Calculated properties

According to DFT-HSE06, the (010) surface of marcasite FeS2 in Pnnm (5.4 Å film) (remark: doubtful) has a conduction band minimum below the vacuum level of 4.61 eV.

At the DFT-PBE level, a Mn3Al(110) slab in Fm-3m (4.0 Å film) (remark: not the ground state; doubtful: the cells may be in different spin or electronic states, so their differences needn't come from the stated change) shows an average DOS within approximately ±0.2 eV of the Fermi level of 1.025 states/eV per atom, a spin polarization around the Fermi energy of -8.23 % and a largest atomic spin magnetic moment of 2.518 μ_B.

Measurements on TiO2 (brookite, Pbca) find a mean surface energy of 1 J/m² (calorimetry). According to SevenNet-0 (machine-learned potential), a brookite TiO2(010) slab (9.3 Å film) has a specific surface energy of 0.75 J/m2.

Experimentally, AgBr (Fm-3m) has an electron affinity of 3.5 eV (p-type). According to DFT-r2SCAN, a B1 AgBr(001) slab (14.6 Å film) has a conduction band minimum below the vacuum level of 4.30 eV.

According to rev-vdW-DF2, VCuO4 in Imma has a unit-cell edge length a of 5.656 Å, a unit-cell parameter b of 6.143 Å and a c-axis length of 7.569 Å.

In the lab, bulk Zr (hexagonal, P63/mmc) shows a band gap of 0 eV (a metal, no gap). At the PBEsol+SOC level, a hexagonal close-packed Zr(11-20) slab (8.0 Å film) shows a calculated band gap of 0.00 eV.

At the DFT-PBEsol level, Mg3CoSi2O8 in Pmc21 shows a formation energy of -2.56 eV atom⁻¹.

At the DFT (LDA) level, W3MoS7Te in Cm shows an electron effective mass m* of 0.58 m_0.

At the DFT-HSE06 level, a neutral S-on-Se antisite in a sheet of Ga2SeS (36-atom cell) shows a calculated largest E_g near the Fermi energy of 3.143 eV and a calculated electronic gap between occupied and empty levels of 3.143 eV.

At the r2SCAN+rVV10 level, a nanosheet of BN in P-6m2 (3 layers) shows a mean NN distance of 1.444 Å, an out-of-plane distance between the outermost atoms of 6.546 Å and an average layer-to-layer distance of 3.272 Å.

According to PBE+D3(BJ), a vanadium substitutional on molybdenum in TaMoS4 in P-6m2 (under +1% of biaxial strain in the (0001) plane, 1 in 4) has a unit-cell edge length a of 3.260 Å, a c-axis length of 11.91 Å, a ⟨d⟩ from the doped site to its 6 NNs of 2.373 Å and an atomic volume change ΔΩ/Ω_0 of -0.551 %.

According to DFT (LDA), a (11-20) thin film of GaAlN2 (about 8 Å thick, with Sc for the outermost Ga) has an ionization potential of 4.54 eV.

At the DFT-PBEsol level, the neutral Mg_i defect in Mg in Fm-3m (27-atom cell, from the pure elements) shows a formation energy of 2.37 eV.

According to B3LYP, the neutral V_Sn defect in SnSi7 in R3 (32-atom cell) (remark: doubtful) has a total spin moment per cell of 0.000 μ_B.

At the DFT (LDA) level, a GaAl2P2N(100) slab in Imm2 (3.6 Å film) shows a conduction band minimum below the vacuum level of 4.39 eV.

According to PET-OMat-S (machine-learned potential), Al4In2As5P in Cm has a formation energy of -0.41 eV atom⁻¹.

According to DFT-PBEsol, an InGaSb2(11-20) slab in P3m1 (4.5 Å film) has a specific surface energy of 0.38 J/m2.

In the lab, VN (fcc, Fm-3m) shows a formation enthalpy of -217.1 kJ/mol, or -1.125 eV/atom. According to PET-MAD-S 1.6 (machine-learned potential), VN in P63/mmc has a formation energy of -1.31 eV atom⁻¹.

According to DFT-PBE, a HfCoNiSi2(100) slab in I-4m2 (7.5 Å film) has a mean NN distance of 2.322 Å, a z_max − z_min of the slab's atomic positions of 6.028 Å and a minimum interatomic distance of 2.201 Å.

According to DFT-PBEsol, a K2Na3Cl5(100) slab in I4/mmm (4.2 Å film) has a specific surface energy of 0.23 J/m2.

According to r2SCAN+rVV10, a nanosheet of NbS2 in R-3m (1 layer) has a WF of 5.38 eV.

According to PBE+D2, δ-Al3Ni2 has an average DOS within approximately ±0.2 eV of the Fermi level of 0.266 states/eV per atom.

At the DFT-r2SCAN level, a (10-10) film of Pd (about 14 Å thick, with Ag for the outermost Pd) shows a WF of 4.71 eV.

At the DFT-PBEsol level, AuIn4 in C2/m shows a unit-cell edge length a of 6.152 Å, a unit-cell parameter b of 3.552 Å, a c-axis length of 11.07 Å, a crystal density of 9.153 g/cm3, a mean NN distance of 2.922 Å and an angle β between the conventional lattice vectors a and c of 100.1 deg.

According to DFT-r2SCAN, W substituting for Nb in HfTaNbC3 in I4mm (1 in 5) has a ΔE_sub of 1.80 eV.

At the DFT-PBEsol level, a B2 RhIn(110) slab (13.5 Å film) shows a WF of 4.74 eV.

At the DFT (LDA) level, B substituting for N in Hf4CN2 in I4/mmm (1 in 10) shows a ΔE_sub of 3.32 eV.

According to DFT-PBEsol, the neutral N_i defect in fcc Ir (27-atom cell, from the pure elements) has a formation energy of 3.43 eV.

At the DFT-r2SCAN level, a TiMg(110) slab in Pm-3m (9.4 Å film) shows an average DOS within approximately ±0.2 eV of the Fermi level of 1.308 states/eV per atom.

According to DFT-PBEsol, the Hg_Ga defect in Li3SrGaTe4 in P-43m (1 in 4) (remark: doubtful) has a total spin moment per cell of 0.987 μ_B.

At the DFT-r2SCAN level, a TaNbC2(11-20) slab in P-6m2 (3.7 Å film) shows a mean NN distance of 2.053 Å, a z_max − z_min of the slab's atomic positions of 2.892 Å and a minimum interatomic distance of 2.001 Å.

At the PBE+D3(BJ) level, Sb4S3Te3 in P1 shows a m_h* (harmonic average over directions) of 0.215 m_0.